Simulation summary

Task: estimate the ωB97M-V/SMD//B3LYP-D4 result for Si–N scission by HF₂⁻(aq) at SiF₂-NH in cyclo-SiF₂NH(SiH₂NH)₃ (Si3N4 cluster model) (associative pathway, 3 additional explicit waters, etchant concentration 1 mol/L) (remark: this method missed its lab check; the change with temperature is unreliable; ωB97M-V's Si-N barriers are far below those from measured etch rates).
Answer: ΔG‡(80 °C, largest rise from reactants or any earlier minimum) 38.4 kJ mol⁻¹ and log10 of the pseudo-first-order Eyring rate constant per bond in s⁻¹ at 80 °C and 1 mol/L etchant 7.2

Q: What does ωB97M-V/SMD//B3LYP-D4 give for the aqueous scission of the silicon–germanium bond in SiH(OH)₂-GeH₃ (a molecular model for SiGe) by HF in the presence of H₃O⁺ (3 more waters included explicitly, 1 mol dm⁻³ etchant with its components already associated, proceeds associatively) (remark: this method missed its lab check; the change with temperature is unreliable; ωB97M-V's barriers for Ge and SiGe are far above those from measured etch rates)?
A: The ΔG‡(80 °C, largest rise from reactants or any earlier minimum) is 84.2 kJ mol⁻¹ and the log10 of the Eyring rate constant per bond (s⁻¹) at 80 °C and 1 M preassociated etchant is 0.4.

Q: What does ωB97M-V/SMD//B3LYP-D4 give for the reaction in water in which HF, acting with HCl, cleaves the Si–N bond of a Si(CH₃)₃-NHSiH₃ cluster used to model SiCN (reactants plus 3 explicit H2O, preformed etchant complex conc. 1 M, direct non-adduct route) (remark: this method missed its lab check; the change with temperature is unreliable; ωB97M-V's Si-N barriers are far below those from measured etch rates)?
A: The ΔG‡(80 °C, largest rise from reactants or any earlier minimum) is 35.3 kJ mol⁻¹ and the log10 of the Eyring rate constant per bond (s⁻¹) at 80 °C and 1 M preassociated etchant is 7.7.

Task: estimate the ωB97M-V/SMD//B3LYP-D4 result for the aqueous cleavage of the Si-N bond of Si(NHSiH3)(OH)2-NHSiH3 (a cluster model of silicon nitride) by HO2⁻ (keeping its O-O bond) (3 further explicit waters, etchant at 1 mol/L, associative path) (remark: this method missed its lab check; the change with temperature is unreliable; ωB97M-V's Si-N barriers are far below those from measured etch rates).
Answer: ΔG‡(80 °C, largest rise from reactants or any earlier minimum) 65.7 kJ mol⁻¹ and log10 of the pseudo-first-order Eyring rate constant per bond in s⁻¹ at 80 °C and 1 mol/L etchant 3.1

Task: estimate the ωB97M-V/SMD//B3LYP-D4 result for anionic HF₂⁻ cleavage of the Sn-O bond of the Sn(OH)₃-OSn(OH)₂CH₃ cluster (tin-oxo resist model) in water (explicit solvation by 3 further H2O, 1 mol dm⁻³ etchant, mechanism in which the metal first coordinates the new ligand) (remark: this method missed its lab check; the change with temperature is unreliable; the metal has fewer neighbors than in many solids, so may react far more easily than its film; the metal may hold too few waters; ωB97M-V's barriers on metals are below measured ones; forms with a further bridge, which can be much lower, were left out).
Answer: ΔG‡(80 °C, largest rise from reactants or any earlier minimum) 43.8 kJ mol⁻¹ and log10 of the pseudo-first-order Eyring rate constant per bond in s⁻¹ at 80 °C and 1 mol/L etchant 6.4

Q: What does ωB97M-V/SMD//B3LYP-D4 give for F⁻-induced cleavage of the Si-C bond of SiF₃-CH₂Cl in water (cluster model of an as-deposited or plasma-treated low-k film) (associative pathway, 3 additional explicit waters, etchant concentration 1 mol/L) (remark: this method missed its lab check; the change with temperature is unreliable)?
A: The ΔG‡(80 °C, largest rise from reactants or any earlier minimum) is 116.2 kJ mol⁻¹ and the log10 of the pseudo-first-order Eyring rate constant per bond in s⁻¹ at 80 °C and 1 mol/L etchant is -4.3.

Q: What does ωB97M-V/SMD//B3LYP-D4 give for the aqueous wet-etch step in which water breaks the Si-Cl bond of the post-halogen-etch silicon model cluster Si(SiH₃)₃-Cl (1 M etchant, no further explicit water, direct path not via an adduct) (remark: this method missed its lab check; the change with temperature is unreliable)?
A: The ΔG‡(80 °C, largest rise from reactants or any earlier minimum) is 109.7 kJ mol⁻¹, the log10 k (Eyring, per bond, k in s⁻¹, 80 °C, pure water) is -3.4, the ΔG‡(160 °C, largest rise from reactants or any earlier minimum) is 117.1 kJ mol⁻¹ and the log10 k (Eyring, per bond, k in s⁻¹, 160 °C, pure water) is -1.2.

Q: What does ωB97M-V/SMD//B3LYP-D4 give for the cleavage of the Si–Cl bond in Si(SiH₃)₃–Cl (a cluster model of halogen-etched silicon) by HF in aqueous solution (associative pathway, 4 additional explicit waters, etchant concentration 1 mol/L) (remark: this method missed its lab check; the change with temperature is unreliable)?
A: The ΔG‡(80 °C, largest rise from reactants or any earlier minimum) is 45.7 kJ mol⁻¹ and the log10 of the pseudo-first-order Eyring rate constant per bond in s⁻¹ at 80 °C and 1 mol/L etchant is 6.1.

Q: What does ωB97M-V/SMD//B3LYP-D4 give for the aqueous cleavage of the Ta-O bond of TaO(OH)2-OTaO(OH)2 (a cluster model of Ta2O5) by H2O2 (keeping its O-O bond) (3 further explicit waters, etchant at 1 mol/L, a path on which the metal first binds the new group) (remark: this method missed its lab check; the change with temperature is unreliable; the metal has fewer neighbors than in many solids, so may react far more easily than its film; the metal may hold too few waters; ωB97M-V's barriers on metals are below measured ones; forms with a further bridge, which can be much lower, were left out)?
A: The Gibbs free energy of activation ΔG‡ at 80 °C for the greatest climb from the reactants or any previously reached minimum (whether or not on the path) is 76.5 kJ mol⁻¹ and the log10 of the pseudo-first-order Eyring rate constant per bond in s⁻¹ at 80 °C and 1 mol/L etchant is 1.6.

Task: estimate the ωB97M-V/SMD//B3LYP-D4 result for Si–N bond cleavage in the silicon nitride cluster model Si(NH₂)F₂-N(SiH₃)₂ by F⁻ with NH₄⁺ in aqueous solution (3 more waters included explicitly, 1 mol dm⁻³ etchant with its components already associated, proceeds associatively) (remark: this method missed its lab check; the change with temperature is unreliable; probably overstates the barrier, as another protonated group would leave first; counts from a minimum that may not be reached; ωB97M-V's Si-N barriers are far below those from measured etch rates).
Answer: Gibbs free energy of activation ΔG‡ at 80 °C for the greatest climb from the reactants or any previously reached minimum (whether or not on the path) 43.1 kJ mol⁻¹ and log10 of the Eyring rate constant per bond (s⁻¹) at 80 °C and 1 M preassociated etchant 6.5

Task: estimate the ωB97M-V/SMD//B3LYP-D4 result for Sn(OH)₃–OSn(OH)₃ + H₃O⁺(aq) (Sn–O acid hydrolysis, SnO₂ cluster model) (reactants plus 4 explicit H2O, etchant conc. 1 M, hydrolysis route) (remark: this method missed its lab check; the change with temperature is unreliable; the metal has fewer neighbors than in many solids, so may react far more easily than its film; the metal may hold too few waters; ωB97M-V's barriers on metals are below measured ones; forms with a further bridge, which can be much lower, were left out).
Answer: ΔG‡(80 °C, largest rise from reactants or any earlier minimum) 51.5 kJ mol⁻¹, log10 of the pseudo-first-order Eyring rate constant per bond in s⁻¹ at 80 °C and 1 mol/L etchant 5.2, ΔG‡(160 °C, largest rise from reactants or any earlier minimum) 52.4 kJ mol⁻¹ and log10 of the pseudo-first-order Eyring rate constant per bond in s⁻¹ at 160 °C and 1 mol/L etchant 6.6

Q: What does ωB97M-V/SMD//B3LYP-D4 give for In–Sb oxidation by Br₂(aq) in InSb modeled as the In(OH)₂(H₂O)-SbH₂ cluster (with 3 extra water molecules treated explicitly, 1 mol L⁻¹ etchant, oxidation via a multistep mechanism) (remark: this method missed its lab check; the change with temperature is unreliable; the metal has fewer neighbors than in many solids, so may react far more easily than its film; the metal may hold too few waters; ωB97M-V's barriers on metals are below measured ones)?
A: The ΔG‡(80 °C, largest rise from reactants or any earlier minimum) is 29.9 kJ mol⁻¹ and the log10 of the pseudo-first-order Eyring rate constant per bond in s⁻¹ at 80 °C and 1 mol/L etchant is 8.5.

Task: estimate the ωB97M-V/SMD//B3LYP-D4 result for the aqueous cleavage of the Si-C bond of Si(OSiH3)(OH)2-CH3 (a cluster model of a low-k organosilicate) by NH2O⁻ (3 further explicit waters, etchant at 1 mol/L, associative path) (remark: this method missed its lab check; the change with temperature is unreliable; B3LYP-D4 and ωB97M-V disagree, so the saddle may be misplaced).
Answer: ΔG‡(80 °C, largest rise from reactants or any earlier minimum) 147.0 kJ mol⁻¹ and log10 of the pseudo-first-order Eyring rate constant per bond in s⁻¹ at 80 °C and 1 mol/L etchant -8.9

Q: What does ωB97M-V/SMD//B3LYP-D4 give for the aqueous cleavage of the Si-O bond of Si(OH)₂-O in the ring Si(OH)₂O(SiH₂O)₂ (a cluster model of strained SiO₂) by HF with HCl (3 more waters included explicitly, 1 mol dm⁻³ etchant with its components already associated, proceeds associatively) (remark: this method missed its lab check; the change with temperature is unreliable)?
A: The ΔG‡(80 °C, largest rise from reactants or any earlier minimum) is 69.2 kJ mol⁻¹ and the log10 of the Eyring rate constant per bond (s⁻¹) at 80 °C and 1 M preassociated etchant is 2.6.

Task: estimate the ωB97M-V/SMD//B3LYP-D4 result for the aqueous cleavage of the Mo-O bond of MoO2(OH)-OMoO2OH (a cluster model of MoO3) by HF2⁻ with NH4⁺ (3 further explicit waters, etchant at 1 mol/L, its parts already together, a path on which the metal first binds the new group) (remark: this method missed its lab check; the change with temperature is unreliable; a lower path may exist; the metal has fewer neighbors than in many solids, so may react far more easily than its film; the metal may hold too few waters; ωB97M-V's barriers on metals are below measured ones; forms with a further bridge, which can be much lower, were left out).
Answer: ΔG‡(80 °C, largest rise from reactants or any earlier minimum) 42.4 kJ mol⁻¹ and log10 of the Eyring rate constant per bond (s⁻¹) at 80 °C and 1 M preassociated etchant 6.6

Task: estimate the ωB97M-V/SMD//B3LYP-D4 result for the aqueous oxidation of the Ge-H bond of GeH(GeH3)2-H (a cluster model of germanium) by Cl2 (3 further explicit waters, etchant at 1 mol/L, one-step oxidation) (remark: this method missed its lab check; the change with temperature is unreliable; rough, as its top isn't a saddle; ωB97M-V's barriers for Ge and SiGe are far above those from measured etch rates).
Answer: ΔG‡(80 °C, largest rise from reactants or any earlier minimum) 32.5 kJ mol⁻¹ and log10 of the pseudo-first-order Eyring rate constant per bond in s⁻¹ at 80 °C and 1 mol/L etchant 8.1

Task: estimate the ωB97M-V/SMD//B3LYP-D4 result for aqueous W-O scission with HF₂⁻ as the etching species (WO₂(OH)-OWO₂OH cluster for WO₃) (explicit solvation by 2 further H2O, 1 mol dm⁻³ etchant, mechanism in which the metal first coordinates the new ligand) (remark: this method missed its lab check; the change with temperature is unreliable; rough, as its top isn't a saddle; the metal has fewer neighbors than in many solids, so may react far more easily than its film; the metal may hold too few waters; ωB97M-V's barriers on metals are below measured ones; forms with a further bridge, which can be much lower, were left out).
Answer: ΔG‡(80 °C, largest rise from reactants or any earlier minimum) 38.2 kJ mol⁻¹ and log10 of the pseudo-first-order Eyring rate constant per bond in s⁻¹ at 80 °C and 1 mol/L etchant 7.2

Q: What does ωB97M-V/SMD//B3LYP-D4 give for the breaking of the Mo-O bond in a cluster model of MoO₃, MoO₂(OH)-OMoO₂OH, on reaction with H₃PO₄ in the aqueous phase (explicit solvation by 4 further H2O, 1 mol dm⁻³ etchant, mechanism in which the metal first coordinates the new ligand) (remark: this method missed its lab check; the change with temperature is unreliable; the metal has fewer neighbors than in many solids, so may react far more easily than its film; the metal may hold too few waters; ωB97M-V's barriers on metals are below measured ones; forms with a further bridge, which can be much lower, were left out)?
A: The ΔG‡(80 °C, largest rise from reactants or any earlier minimum) is 45.7 kJ mol⁻¹, the log10 of the pseudo-first-order Eyring rate constant per bond in s⁻¹ at 80 °C and 1 mol/L etchant is 6.1, the ΔG‡(160 °C, largest rise from reactants or any earlier minimum) is 56.7 kJ mol⁻¹ and the log10 of the pseudo-first-order Eyring rate constant per bond in s⁻¹ at 160 °C and 1 mol/L etchant is 6.1.

Q: What does ωB97M-V/SMD//B3LYP-D4 give for the aqueous oxidation of the Si-Sb bond of SiH2(OH)-SbH2 (a cluster model of antimony-doped silicon) by ClO⁻ (oxidation in a single elementary step, 1 molar etchant, 3 more waters included explicitly) (remark: this method missed its lab check; the change with temperature is unreliable; only the oxidant's O transfer was searched, and its Cl transfer may be much faster)?
A: The ΔG‡(80 °C, largest rise from reactants or any earlier minimum) is 45.6 kJ mol⁻¹ and the log10 of the pseudo-first-order Eyring rate constant per bond in s⁻¹ at 80 °C and 1 mol/L etchant is 6.1.

Task: estimate the ωB97M-V/SMD//B3LYP-D4 result for the aqueous cleavage of the Si-O bond of Si(CH3)2-O in the ring Si(CH3)2O(SiH2O)3 (a cluster model of a low-k organosilicate) by F⁻ (associative pathway, 3 additional explicit waters, etchant concentration 1 mol/L) (remark: this method missed its lab check; the change with temperature is unreliable).
Answer: ΔG‡(80 °C, largest rise from reactants or any earlier minimum) 90.2 kJ mol⁻¹ and log10 of the pseudo-first-order Eyring rate constant per bond in s⁻¹ at 80 °C and 1 mol/L etchant -0.5

Q: What does ωB97M-V/SMD//B3LYP-D4 give for Si(SiH₃)₃-Cl + OH⁻ (Si-Cl cleavage in water, cluster model of halogen-etched Si) (1 M etchant, no further explicit water, direct path not via an adduct) (remark: this method missed its lab check; the change with temperature is unreliable; rough, as its top isn't a saddle; with so few waters the barrier may be far off)?
A: The ΔG‡(80 °C, largest rise from reactants or any earlier minimum) is 25.8 kJ mol⁻¹ and the log10 of the pseudo-first-order Eyring rate constant per bond in s⁻¹ at 80 °C and 1 mol/L etchant is 9.1.

Q: What does ωB97M-V/SMD//B3LYP-D4 give for Si–N bond cleavage in SiF₃-N(SiH₃)₂ (silicon nitride cluster model) via acid hydrolysis with aqueous H₃O⁺ (associative pathway, 4 additional explicit waters, etchant concentration 1 mol/L) (remark: this method missed its lab check; the change with temperature is unreliable; probably too high, as the hydronium must stay beside the bond; ωB97M-V's Si-N barriers are far below those from measured etch rates)?
A: The ΔG‡(80 °C, largest rise from reactants or any earlier minimum) is 65.2 kJ mol⁻¹, the log10 of the pseudo-first-order Eyring rate constant per bond in s⁻¹ at 80 °C and 1 mol/L etchant is 3.2, the ΔG‡(160 °C, largest rise from reactants or any earlier minimum) is 81.6 kJ mol⁻¹ and the log10 of the pseudo-first-order Eyring rate constant per bond in s⁻¹ at 160 °C and 1 mol/L etchant is 3.1.

Q: What does ωB97M-V/SMD//B3LYP-D4 give for the aqueous oxidation of the Si-Si bond of SiH2(NH2)-SiH3 (a cluster model of silicon-rich nitride) by peracetic acid (with 3 extra water molecules treated explicitly, 1 mol L⁻¹ etchant, oxidation via a multistep mechanism) (remark: this method missed its lab check; the change with temperature is unreliable; probably overstates the barrier, as another protonated group would leave first)?
A: The ΔG‡(80 °C, largest rise from reactants or any earlier minimum) is 45.2 kJ mol⁻¹ and the log10 of the pseudo-first-order Eyring rate constant per bond in s⁻¹ at 80 °C and 1 mol/L etchant is 6.2.

Task: estimate the ωB97M-V/SMD//B3LYP-D4 result for the aqueous cleavage of the Ge-Ge bond of GeH(OH)2-GeH3 (a cluster model of germanium) by OH⁻ with N(CH3)4⁺ (3 further explicit waters, etchant at 1 mol/L, its parts already together, associative path) (remark: this method missed its lab check; the change with temperature is unreliable; ωB97M-V's barriers for Ge and SiGe are far above those from measured etch rates).
Answer: ΔG‡(80 °C, largest rise from reactants or any earlier minimum) 76.9 kJ mol⁻¹ and log10 of the Eyring rate constant per bond (s⁻¹) at 80 °C and 1 M preassociated etchant 1.5

Task: estimate the ωB97M-V/SMD//B3LYP-D4 result for the Ge-Si bond-breaking step in wet etching of SiGe (modeled by the Ge(SiH₃)(OH)₂-SiH₃ cluster) by liquid water (1 M etchant, no further explicit water, direct path not via an adduct) (remark: this method missed its lab check; the change with temperature is unreliable; ωB97M-V's barriers for Ge and SiGe are far above those from measured etch rates).
Answer: ΔG‡(80 °C, largest rise from reactants or any earlier minimum) 185.4 kJ mol⁻¹, log10 k (Eyring, per bond, k in s⁻¹, 80 °C, pure water) -14.6, ΔG‡(160 °C, largest rise from reactants or any earlier minimum) 192.7 kJ mol⁻¹ and log10 k (Eyring, per bond, k in s⁻¹, 160 °C, pure water) -10.3

Task: estimate the ωB97M-V/SMD//B3LYP-D4 result for the aqueous cleavage of the Si-O bond of Si(CH3)3-OH (a cluster model of a low-k organosilicate) by OH⁻ (associative pathway, 3 additional explicit waters, etchant concentration 1 mol/L) (remark: this method missed its lab check; the change with temperature is unreliable).
Answer: ΔG‡(80 °C, largest rise from reactants or any earlier minimum) 86.2 kJ mol⁻¹ and log10 of the pseudo-first-order Eyring rate constant per bond in s⁻¹ at 80 °C and 1 mol/L etchant 0.1

Task: estimate the ωB97M-V/SMD//B3LYP-D4 result for the reaction of OH⁻ with the SiGe oxide model cluster Ge(OH)F₂-OSiH₃ in water that breaks the Ge–O bond (associative pathway, 3 additional explicit waters, etchant concentration 1 mol/L) (remark: this method missed its lab check; the change with temperature is unreliable).
Answer: ΔG‡(80 °C, largest rise from reactants or any earlier minimum) 57.6 kJ mol⁻¹ and log10 of the pseudo-first-order Eyring rate constant per bond in s⁻¹ at 80 °C and 1 mol/L etchant 4.3

Q: What does ωB97M-V/SMD//B3LYP-D4 give for aqueous Ti-O scission with HF₂⁻ as the etching species (Ti(OH)₃-OTi(OH)₃ cluster for TiO₂) (no additional explicit H2O molecules, 1 mol/L etchant, path in which the incoming group first binds to the metal) (remark: this method missed its lab check; the change with temperature is unreliable; the metal has fewer neighbors than in many solids, so may react far more easily than its film; the metal may hold too few waters; with so few waters the barrier may be far off; ωB97M-V's barriers on metals are below measured ones; forms with a further bridge, which can be much lower, were left out)?
A: The ΔG‡(80 °C, largest rise from reactants or any earlier minimum) is 45.8 kJ mol⁻¹ and the log10 of the pseudo-first-order Eyring rate constant per bond in s⁻¹ at 80 °C and 1 mol/L etchant is 6.1.

Task: estimate the ωB97M-V/SMD//B3LYP-D4 result for the aqueous cleavage of the Si-Sb bond of SiH2(OH)-SbH2 (a cluster model of antimony-doped silicon) by water (helped by NH3) (associative pathway, 3 additional explicit waters, etchant concentration 1 mol/L) (remark: this method missed its lab check; the change with temperature is unreliable).
Answer: ΔG‡(80 °C, largest rise from reactants or any earlier minimum) 65.8 kJ mol⁻¹ and log10 of the pseudo-first-order Eyring rate constant per bond in s⁻¹ at 80 °C and 1 mol/L etchant 3.1

Q: What does ωB97M-V/SMD//B3LYP-D4 give for SiF₃–NHBH₂ + H₃O⁺(aq) (Si–N acid hydrolysis, SiBN cluster model) (associative pathway, 3 additional explicit waters, etchant concentration 1 mol/L) (remark: this method missed its lab check; the change with temperature is unreliable; probably too high, as the hydronium must stay beside the bond; ωB97M-V's Si-N barriers are far below those from measured etch rates)?
A: The ΔG‡(80 °C, largest rise from reactants or any earlier minimum) is 98.8 kJ mol⁻¹, the log10 of the pseudo-first-order Eyring rate constant per bond in s⁻¹ at 80 °C and 1 mol/L etchant is -1.7, the ΔG‡(160 °C, largest rise from reactants or any earlier minimum) is 113.7 kJ mol⁻¹ and the log10 of the pseudo-first-order Eyring rate constant per bond in s⁻¹ at 160 °C and 1 mol/L etchant is -0.8.

Q: What does ωB97M-V/SMD//B3LYP-D4 give for Ge–Si oxidation by H₂O₂(aq) in SiGe modeled as the Ge(OH)F₂-SiH₃ cluster (with 3 extra water molecules treated explicitly, 1 mol L⁻¹ etchant, oxidation via a multistep mechanism) (remark: this method missed its lab check; the change with temperature is unreliable; probably too high, as this functional overestimates saddles with a long O-O bond; ωB97M-V's barriers for Ge and SiGe are far above those from measured etch rates)?
A: The ΔG‡(80 °C, largest rise from reactants or any earlier minimum) is 95.6 kJ mol⁻¹ and the log10 of the pseudo-first-order Eyring rate constant per bond in s⁻¹ at 80 °C and 1 mol/L etchant is -1.3.

Task: estimate the ωB97M-V/SMD//B3LYP-D4 result for the aqueous cleavage of the Zn-O bond of Zn(OH)(H2O)2-OZn(OH)(H2O)2 (a cluster model of an oxide of In, Ga, Zn or Sn, such as IGZO or ITO) by HBr (3 further explicit waters, etchant at 1 mol/L, its parts already together, a path on which the metal first binds the new group) (remark: this method missed its lab check; the change with temperature is unreliable; the metal has fewer neighbors than in many solids, so may react far more easily than its film; the metal may hold too few waters; ωB97M-V's barriers on metals are below measured ones; forms with a further bridge, which can be much lower, were left out).
Answer: ΔG‡(80 °C, largest rise from reactants or any earlier minimum) 46.3 kJ mol⁻¹ and log10 of the Eyring rate constant per bond (s⁻¹) at 80 °C and 1 M preassociated etchant 6.0